Simulation summary

rev-vdW-DF2 with HSE06 band edges predicts that platinum substituting for hafnium in HfSiO4 (hafnium silicate) [I41/amd] (using elemental reference phases for the atomic chemical potentials) (remark: not checked against measurements) has a formation energy with Fermi level in mid gap of 12.13 eV and a most stable charge with Fermi level in mid gap of -1 e.
r2SCAN+rVV10 gives the band of the O-H stretch of OH bonded to Hf and Si (one mode per cell) at the reacting site after the step O-HfCl2(OH)* + H2O → O-HfCl(OH)2* + HCl (earlier: HfCl4 binds at O-H and loses Cl as HCl, then H2O replaces the grafted group's Cl with OH, releasing HCl) on Q³ α-cristobalite SiO2(101) surface (4.9 SiOH nm⁻²) (simulation cell of 1.6 nm²) (remark: such values missed their lab check in r2SCAN+rVV10; the product may have lower forms) a harmonic wavenumber of 3710 cm-1, an anharmonic wavenumber (Morse estimate) of 3521 cm-1 and a harmonic wavenumber with D in place of H of 2701 cm-1.